## the reaction HCO* → CO* + H* on Al-terminated Ni2Al3(10-11)
rev-vdW-DF2 results
remark: this method missed its lab check; a much lower path may exist
barrier height from the adsorbed reactant to the transition state: 1.72 eV

## superlattice of alternating (001) layers of perovskite BaTiO3 and BaSnO3, 1 and 1 cation planes in turn, stress-free, space group Amm2, pseudocubic axes a ≤ b
r2SCAN+rVV10 results
remark: this method missed its lab check
wavenumber of the soft transverse optical phonon polarised along a: 272 cm⁻¹
wavenumber of the soft transverse optical phonon polarised along b: 272 cm⁻¹
frequency of the soft mode polarized along c: 151 cm⁻¹
fractional soft-mode contribution to ε_ion along a: 0.30
fractional soft-mode contribution to ε_ion along b: 0.30
relative weight of the soft mode in the phonon part of the permittivity (E ∥ c): 0.19

## amorphous In-Zn-O with In:Zn = 1:2, Zn atom (bonded to 4 O at 1.92 to 2.09 Å), sample 6, generated by quenching, no defect introduced
LAK on r2SCAN geometries results
remark: such values missed their lab check; a learned potential made the glass
⁶⁷Zn quadrupole coupling constant (C_Q): -24.2 MHz

## nitrided SiO2 layer on (11-20)-oriented 4H-SiC, O atom (bonded to 1 C at 1.41 Å and 1 Si at 1.64 Å with an angle of 133°; bonded to the added C; 0.3 Å into the amorphous SiO2 from the interface) at C on Si's site (charge 0; 0.9 Å into the 4H-SiC from the interface) in a stack
r2SCAN ΔSCF on HSE06 geometries results
remark: atoms' shifts narrowly missed their lab check; one small model of the interface
O 1s BE shift (reference: mean peak position inside the amorphous SiO2, defect absent): -0.39 eV

## I-covered Ni(111) (1.2 I atoms per nm² on the terrace), etch step *Ni + *I → NiI(g) (the Ni is an adatom, and takes I from the terrace), periodic surface cell, 0.83 nm² in area
RPBE//r2SCAN+rVV10 results
remark: not checked against measurements; the open-shell product is less sure
largest cumulative energy rise from any state to a later one on the reaction and desorption pathway: 2.56 eV

## clean W(110) surface, surface W atom (bonded to 10 W, and to Ti of the adsorbate; level with the adsorbate-free surface's top heavy atom; one of 2 alike) beside the adsorbed product of the step Ti(NMe2)3* → Ti(NMe2)2* + NMe2* (earlier: Ti(NMe2)4 dissociates at its bond to NMe2), adsorbed at a surface density of 0.88 × 10¹⁴ per cm²
RPBE ΔSCF on r2SCAN+rVV10 geometries results
remark: its lab check passed, but had no case like this; the product may have lower forms
binding energy of the W 4f7/2 photoemission line (zero at the Fermi level, calibrated using one measured line): 30.83 eV
W 4f7/2 chemical shift referenced to the substrate's own W 4f7/2 line: -0.56 eV

## rhodium monosilicide (Pnma), unsupported nanowire of diameter 0.94 nm with its axis along [100], made, 28 atoms/cell, cell formula Rh14Si14
RPBE on rescaled r2SCAN geometries results
remark: partly reconstructed from the ideal cut
density of states at the Fermi level: 0.461 states/(eV atom)

## Se-doped InN (P63mc, 6.25% of N sites substituted, 2.0×10²¹ cm⁻³), periodically repeated neutral dopants, lattice constants fixed at the undoped r2SCAN values, no SOC
HSE06 on r2SCAN geometries results
remark: not checked against measurements
VBM shift upon doping, with host-core alignment: -0.072 eV
unfolded spectral weight of the valence band maximum: 94 %
Se character at the top of the valence band: 4.2 %
change in CBM energy due to doping, with the host atom cores as reference: -0.200 eV
retained spectral weight at the conduction band minimum (CBM): 94 %
Se share of the CB edge: 1.5 %

## amorphous In-Ga-Zn oxide (In:Ga:Zn = 1:2:1), Ga atom (bonded to 5 O; 3.66 Å from the defect) at an O vacancy (charge 0; the missing O was bonded to 2 In, 1 Ga and 1 Zn; nearest metals Zn at 1.7 Å, In at 2.1 Å, In at 2.1 Å, Ga at 2.5 Å and In at 3.3 Å)
DFT-r2SCAN results
remark: such values missed their lab check; a learned potential made the glass; the sign means little, as η is near 1
C_Q (e²qQ/h) of ⁷¹Ga: 13.1 MHz
asymmetry ηQ of the quadrupole coupling tensor: 0.91

## bare diamond(100), with symmetric dimers (2×1), surface C atom (bonded to H and 3 C; 0.1 Å above the adsorbate-free surface's top heavy atom) beside reacted SiH4 (split into SiH3 (on C) and H (on C)), coverage 0.99 per nm²
r2SCAN ΔSCF on r2SCAN+rVV10 geometries results
remark: its lab check passed, but had no case like this; other products may be lower
C 1s binding energy (referenced to the vacuum level of the adsorbate-free surface, calibrated to one measured line): 290.51 eV
C 1s chemical shift referenced to the substrate's own C 1s line: -0.44 eV
initial-state contribution to the substrate-referenced carbon 1s binding-energy shift: -0.58 eV
relaxation contribution to the C 1s chemical shift with respect to the substrate peak: 0.14 eV

## RuSi (Pm-3m), Pt migration by the vacancy mechanism, on Ru's site, paired with a vacancy of Ru
optB86b-vdW on r2SCAN geometries results
remark: not checked against measurements; an upper bound; activation energies built on it missed their lab check
migration barrier in all three dimensions: 3.79 eV
highest transition-state energy among the impurity hops, referenced to the ground-state impurity–vacancy complex: 2.70 eV

## Ni2Si (Pnma), Zr migration by the vacancy mechanism, on Ni's site, paired with a vacancy of Ni, axes b < a < c
RPBE on r2SCAN geometries results
remark: the same calculation in r2SCAN missed its lab check; an upper bound
Q at fixed vacancy concentration: 1.26 eV

## Al diffusion along the Σ11 (332)[1-10] symmetric tilt grain boundary in fcc Cu
RPBE results
remark: the same calculation in r2SCAN missed its lab check; may depend on the cell's width
minimum activation energy over directions, referenced to bulk diffusion: -0.60 eV
minimum Qgb plus segregation energy, relative to lattice diffusion: -0.67 eV

## beta-Ga2O3 (C2/m), Se on O's site, on the O site with 3 Ga neighbours at a mean 1.91 Å, net spin 1 μB at charge +1 and 0 μB at charge 0
DD-r2SCAN + one-dimensional multiphonon theory with HSE06 coupling results
remark: one charge is never the lowest (negative U); the host also self-traps holes; from an extrapolated curve; such values missed their lab check badly, and real capture can be far faster
hole trapping cross-section at room temperature, direct multiphonon mechanism, trap charge 0 before capture: 2.5e-18 cm²

## non-crystalline In–Ga–Zn oxide with [In]:[Ga]:[Zn] = 2:1:3, O atom (neighbours Zn at 1.94 Å (which has 4 O), Zn at 1.97 Å (4 O), In at 2.08 Å (5 O), Zn at 2.47 Å (5 O); 3.86 Å from the defect) at an O vacancy (charge +2; the missing O was bonded to 1 In and 3 Zn; nearest metals Zn at 1.9 Å, Zn at 2.1 Å, In at 2.5 Å, Zn at 2.6 Å and Zn at 3.1 Å)
LAK with a full core hole on r2SCAN geometries results
remark: such values missed their lab check; a learned potential made the glass
O K-edge absorption onset shift relative to the same atom without the defect: -0.37 eV
defect-induced shift of the same atom's O K-edge absorption centroid: -0.16 eV

## one He atom on free-standing monolayer 1H-MoS2 with a hole of one ring (three Mo and three S columns)
HSE06-D3(BJ) on r2SCAN+rVV10 geometries results
remark: r2SCAN+rVV10 missed its lab check on the few such cases measured; the empty sheet may be in a higher spin state
physisorption energy E_phys (negative if exothermic): -0.019 eV

## amorphous In-Zn-O with In:Zn = 5:1, O atom (bonded to 3 In; 3.37 Å from the defect) at an O vacancy (charge +2; the missing O was bonded to 3 In; nearest metals In at 2.3 Å, In at 2.5 Å, In at 2.8 Å, In at 3.2 Å and In at 3.2 Å)
DFT-r2SCAN results
remark: not checked against measurements; a learned potential made the glass; without the cell's charged background, about 0.2 eV higher per unit of positive charge; with the core hole its sign may differ
O 1s binding energy shift without final-state effects, relative to the O average in the defect-free film: 0.63 eV
initial-state O 1s core-level binding energy shift relative to the same atom in the defect-free structure: 0.24 eV

## amorphous Ga-Zn-O with Ga:Zn = 1:5, Zn atom (bonded to 4 O at 2.00 to 2.18 Å), sample 7, generated by quenching, no defect introduced
LAK on r2SCAN geometries results
remark: such values missed their lab check; a learned potential made the glass
⁶⁷Zn quadrupole coupling constant (C_Q): 27.9 MHz

## hydroxyl-covered (0001) face of alpha-Al2O3 with 15.3 bridged OH groups/nm², band of the scissor of CH2 bonded to two C (mixed with the bend of CH bonded to two C and Ru; 2 modes per cell) at the reacting site after the step Ru(chd)(CO)3 → Ru(chd)(CO)2* + CO (chd = 1,3-cyclohexadiene), computational cell 1.4 nm² in area
rev-vdW-DF2 results
remark: not checked against measurements; the product may have lower forms
out-of-plane IR intensity per cell: 2.8 km/mol

## Sc-site Mo at the Σ11 (113) symmetric grain boundary ([1-10] tilt axis) of L12-type Al3Sc, areal solute density 1/1.11 nm⁻²
DFT-PBEsol results
remark: not checked against measurements
solute-induced change in the work of separation per solute atom in the Rice-Wang model, lowest-energy site on either fracture surface (negative = embrittling): 0.20 eV

## Na/Ta co-doped BaTiO3 perovskite (4 Na replacing Ba and 4 Ta replacing Ti per 8 f.u.), single SQS, relaxed to zero stress
DFT-PBEsol results
remark: not checked against measurements
total energy relative to the perovskite end members (0.5 BaTiO3 + 0.5 NaTaO3): 108.4 meV per formula unit

## GaN(0001) with θ(OH) = 0.75 and θ(H2O) = 0.25 per top-layer Ga atom, reaction O-H* + TiCl4 → O-TiCl3* + HCl (first ligand exchange), slab model with a 1.05 nm² lateral cell
transition-state theory on RPBE//r2SCAN+rVV10 results
remark: r2SCAN+rVV10 missed its lab check on barriers; a higher saddle may lie on the way; other bonds change too; the polar slab has an unscreened field; the saddle may be that of another motion
log10 of the number of barrier crossings per second per free site from the gas at 1 Torr, 200 °C: -12.9
log10 of the number of barrier crossings per second per free site from the gas at 1 Torr, 300 °C: -10.5
log10 of the number of barrier crossings per second per free site from the gas at 1 Torr, 400 °C: -8.8

## (-111)-oriented monoclinic HfO2 after surface hydroxylation (2.3 × 10¹⁴ terminal and 2.3 × 10¹⁴ bridging OH groups/cm²), Si atom (in C5H12CuSi; bonded to 4 C) of the adsorbed product of the step O-H* + Cu(hfac)(vtms) → O-Cu(vtms)* + Hhfac (vtms = vinyltrimethylsilane), adsorbed at a surface density of 0.76 × 10¹⁴ per cm²
r2SCAN on r2SCAN+rVV10 geometries results
remark: the product may have lower forms
Bader effective charge of silicon in the ground state: 2.79 e
Bader charge of Si with the core hole (hole charge included): 1.85 e
core-hole-induced increase in the adsorbate's Bader electron count (overestimates CT): 0.13

## non-crystalline In–Ga–Zn oxide with [In]:[Ga]:[Zn] = 1:1:2, O atom (bonded to 1 In and 2 Zn; 2.97 Å from the defect) at an O vacancy with one H 2.2 Å away (charge -1; as H on metal; the missing O was bonded to 2 Ga and 1 Zn; the metals nearest to the vacant site are Ga at 1.6 Å, Zn at 1.7 Å, Ga at 2.7 Å, Zn at 3.1 Å and Zn at 3.2 Å)
LAK on r2SCAN geometries results
remark: such values missed their lab check; a learned potential made the glass; metals trap two of the electrons, and in HSE06 such forms are almost never as stable as charge +1; includes a lasting rearrangement of the glass
nuclear quadrupole coupling constant C_Q of ¹⁷O: 4.36 MHz

## surface reaction CO2(a) → CO(a) + O(a) on Rh(211) at a pre-existing CO coverage of 9.4 nm⁻², slab area 1.07 × 10⁻¹⁴ cm² per cell
r2SCAN+rVV10//rev-vdW-DF2 results
remark: the same calculation in rev-vdW-DF2 missed its lab check on clean surfaces' barriers; the slab's lower magnetic state isn't used; it binds differently on the clean surface
ETS(covered) − ETS(clean), both relative to the gas phase: 1.32 eV

## gaseous ZnMe(NC4H8), name: methyl(pyrrolidino)zinc
binary-encounter-Bethe (BEB) theory on Hartree-Fock orbitals with an ωB97M-V threshold results
remark: this method missed its lab check
peak electron-impact TICS: 18.0 Å²

## wurtzite aluminium nitride, S-Ti pair (SN–TiAl), charge +1, spin 1/2, about Cs symmetry, nucleus: Al with 3 N at 1.85 to 1.86 Å and 1 S at 2.21 Å, 3.79 Å from the atom with the most spin, mean of 2 alike
DFT-HSE06 results
remark: the isotropic part lacks core polarization
aluminum-27 A-tensor principal value closest to zero: 7.36 MHz
intermediate-magnitude principal component of A(²⁷Al): 7.76 MHz
largest-magnitude principal value of the ²⁷Al hyperfine tensor: 11.3 MHz

## m-zirconium(IV) oxide, interstitial Fe atom (Fe_{i}), q = +3, 3 unpaired spins
PBEsol (partly with r2SCAN force constants) + T-matrix results
remark: not checked against measurements; the defect's scattering is probably a little low; a charged defect's resonance can depend on the cell's size; leaves out scattering by the defect's spin or reorientation; the host's anharmonic force constants fit less well than usual
frequency of the lowest phonon-scattering resonance, sharp or broad, determined from scattering phase shifts: 3.0 THz

## clean c-TaN(100) with a distorted structure, S atom (bonded to 2 H, and to Ta of the surface) of intact adsorbed H2S, adsorbed at a surface density of 0.65 × 10¹⁴ per cm²
r2SCAN ΔSCF on r2SCAN+rVV10 geometries results
remark: its lab check passed, but had no case like this; the thin slab distorts; the surface is metastable, as it has a lower form; the slab is probably too thin, so it may be 0.4 eV off; at best metastable, as a reacted form is lower
binding energy of the S 2p3/2 photoemission line (zero at the Fermi level, calibrated using one measured line): 164.49 eV

## reaction MoCp2Cl2* → Mo(cyclo[CCHCHCHCH])CpCl2* + H* on Mo(110) precovered with 11.4 O per nm², slab area 1.75 × 10⁻¹⁴ cm² per cell
harmonic transition-state theory on optB88-vdW//rev-vdW-DF2 results
remark: the same calculation in rev-vdW-DF2 missed its lab check on clean surfaces' barriers; the layer has a lower arrangement that the search missed; the layer rearranges into a higher form than its reference, and a lower one may exist; may be too fast, as any rise to the separated fragments isn't counted
log10 k_fwd (s⁻¹) at 200 °C: -2.5
log10 k_fwd (s⁻¹) at 300 °C: 0.1
log10 k_fwd (s⁻¹) at 400 °C: 2.0

## amorphous In-Ga-O with In:Ga = 1:5, O atom (bonded to 1 In and 2 Ga; 2.97 Å from the defect) at an O vacancy holding one H (charge -1; as H on metal; the missing O was bonded to 1 In and 2 Ga; nearest metals In at 1.9 Å, Ga at 2.0 Å, Ga at 2.8 Å, Ga at 3.5 Å and Ga at 3.6 Å)
HSE06 on r2SCAN geometries results
remark: such values missed their lab check; a learned potential made the glass; it may ionize in a larger cell; metals trap two of the electrons, and in HSE06 such forms are almost never as stable as charge +1
nuclear quadrupole coupling constant C_Q of ¹⁷O: 4.81 MHz

## Si–O bond cleavage by aqueous OH⁻ in the low-k organosilicate cluster model Si(CH3)(OH)2-OSiH3, with 1 more explicit water and 1 M etchant, adduct-forming associative path
ωB97M-V/SMD//B3LYP-D4 results
remark: this method missed its lab check; with so few waters the separated reactants lie too high, so the etchant seems too reactive
reactant complex (RC) electronic energy relative to infinitely separated reactants: -79.6 kJ/mol
electronic energy of the first transition structure (Si–O formation accompanied by H transfer) measured from the reactants at infinite separation: -29.7 kJ/mol
adduct-intermediate electronic energy measured from the reactants at infinite separation: -59.4 kJ/mol
Eel(TS2, Si–O cleavage) − Eel(separated reactants): -50.2 kJ/mol
electronic energy of the post-reaction complex with respect to the separated reactants: -82.8 kJ/mol